## Ta3As2Se [P-62m], spin-orbit: if heavy
the bands' velocities (r²SCAN, with PBEsol's spin-orbit correction) results
unscreened plasma frequency (r2SCAN, spin-orbit corrected where applicable): 4.03 eV

## La2SbTe [R-3m], spin-orbit: if heavy
the bands' velocities (r²SCAN, with PBEsol's spin-orbit correction) results
unscreened plasma frequency (r2SCAN, spin-orbit corrected where applicable): 3.93 eV